DFT (LDA) predicts that S substituting for N in Ca2NCl [P-3m1] (1 in 9) (remark: doubtful: it includes the strain energy of another functional's geometry) has a ΔE_sub of 0.12 eV. DFT (r2SCAN) gives Sb_{Si} (site 3 of 4) in SiC [Cm] (sublattice concentration 1/16) (remark: doubtful) a ΔE_sub of 4.26 eV. r2SCAN+D3(BJ)-ATM gives Ti_{Sc} in ScCuSi [P31m] (sublattice concentration 1/9) (remark: doubtful: it includes the strain energy of another functional's geometry) a ΔE_sub of 0.60 eV. DFT-PBE gives Sb_{Ge} in MoAlGe [P3212] (sublattice concentration 1/9) (remark: doubtful: it includes the strain energy of another functional's geometry) a ΔE_sub of 0.69 eV. DFT-PBEsol predicts that Al substituting for Ge in GeSc2Te4 [I-4m2] (1 in 5) has a ΔE_sub of -0.10 eV. DFT (r2SCAN) predicts that Al_{Pt} (next to 6 Se) in PtSSe [P3m1] (sublattice concentration 1/8) (remark: doubtful: it includes the strain energy of another functional's geometry) has a ΔE_sub of -0.67 eV. PET-OMat-S+D3(BJ) (machine-learned potential) gives Ti substituting for Sb in a sheet of Bi4Sb2Te9 (1 in 4) a ΔE_sub of -1.06 eV. PET-OMat-S (machine-learned potential) gives Zr_{Sc} in ScCu2N2Cl [P-6m2] (sublattice concentration 1/4) a ΔE_sub of -0.58 eV. MACE-MPA-0 (machine-learned potential) gives O_{N} (site 1 of 6) in ordered Hf0.5Zr0.5N [Pm] (sublattice concentration 1/12) a ΔE_sub of -1.24 eV. DFT (r2SCAN) gives Cu_{Ru} in FeSi-type RuSi [P213] (sublattice concentration 1/32) a ΔE_sub of 1.26 eV. DFT (r2SCAN) gives Sc_{Zr} in ZrOs2 [P63/mmc] (sublattice concentration 1/12) a ΔE_sub of 0.02 eV. SevenNet-l3i5 (machine-learned potential) gives P_{Se} in pyrite-type PdSe2 (sublattice concentration 1/16) a ΔE_sub of -0.19 eV. PET-OMAD-S (machine-learned potential) gives P_{C} (site 3 of 5) in TaSi4C5 [P3m1] (sublattice concentration 1/20) a ΔE_sub of 0.43 eV. PET-OMat-S (machine-learned potential) predicts that Sb_{Ge} (site 1 of 2) in ordered GeS0.5Te0.5 [Cm] (sublattice concentration 1/18) has a ΔE_sub of 0.44 eV. SevenNet-l3i5 (machine-learned potential) gives Zn substituting for In in Al3InN4 [P-43m] (1 in 4) a ΔE_sub of 0.44 eV. DFT-PBEsol predicts that Ag_{Zn} in ordered Mg0.8Zn0.2O [R-3m] (sublattice concentration 1/4) has a ΔE_sub of 3.73 eV. MACE-MPA-0 (machine-learned potential) gives C_{As} in a sheet of BAs (sublattice concentration 1/16) a ΔE_sub of 0.38 eV. DFT-PBEsol predicts that Ge_{Al} (site 2 of 4) in ordered Ga0.2Al0.8P0.2Sb0.8 [R3m] (sublattice concentration 1/16) has a ΔE_sub of 1.19 eV. DFT (r2SCAN) gives Ti_{Sc} in ScAlO3 [R32] (sublattice concentration 1/8) (remark: doubtful: it includes the strain energy of another functional's geometry) a ΔE_sub of 1.69 eV. MACE-MPA-0 (machine-learned potential) gives C_{N} in AlIn3NSb3 [R3m] (ε_biaxial = +1.2%, strain plane (0001) in the ordered-cell basis, doping level 1/4) a ΔE_sub of 1.66 eV. SevenNet-0+D3(BJ) (machine-learned potential) gives Cl_{Se} (site 2 of 4) in WSSe [P3m1] (sublattice concentration 1/12) a ΔE_sub of -0.05 eV. r2SCAN+D3(BJ) gives Nb_{Hf} in ordered Hf0.5Zr0.5SeTe [P-3m1] (sublattice concentration 1/4) a ΔE_sub of 1.52 eV. r2SCAN+D3(BJ) gives P_{S} in NbMoS2Se2 [P-6m2] (sublattice concentration 1/8) a ΔE_sub of 2.18 eV. SevenNet-0+D3(BJ) (machine-learned potential) predicts that N substituting for S (site 1 of 3) in TiSnS3Se [P3m1] (under +1.6% of biaxial strain in the (0001) plane, 1 in 12) has a ΔE_sub of 2.29 eV. DFT-PBEsol predicts that Zr substituting for Ti in TiTaSi4 [C2] (1 in 5) has a ΔE_sub of 0.01 eV. vdW-DF-cx predicts that As substituting for Sb in CaZn2Sb2 [P-3m1] (1 in 12) (remark: doubtful: it includes the strain energy of another functional's geometry) has a ΔE_sub of -0.55 eV. PET-OMAD-S (machine-learned potential) gives Sn substituting for Al in NaAlSi [P4/nmm] (1 in 8) a ΔE_sub of 0.90 eV. DFT-PBEsol gives N substituting for C in a sheet of C (1 in 32) (remark: doubtful: the k-mesh, or the interpolation on it, may be too coarse) a ΔE_sub of 0.73 eV. DFT (LDA) predicts that In substituting for Ga in GaP [R-3m] (1 in 26) (remark: doubtful: it includes the strain energy of another functional's geometry) has a ΔE_sub of 0.50 eV. DFT-PBEsol predicts that Ga_{Zn} (next to 8 Al and 4 Zn) in Zn3Al5 [P2/m] (sublattice concentration 1/12) (remark: doubtful) has a ΔE_sub of 0.03 eV. DFT (LDA) gives Sb_{Sn} (next to 2 Si and 2 Sn) in ordered Si0.5Ge0.125Sn0.375 [P2] (sublattice concentration 1/12) (remark: doubtful: it includes the strain energy of another functional's geometry) a ΔE_sub of 0.38 eV. r2SCAN+rVV10 gives Cu_{Zn} in ZnIn2S4 [P63mc] (sublattice concentration 1/6) (remark: doubtful: it includes the strain energy of another functional's geometry) a ΔE_sub of 1.92 eV.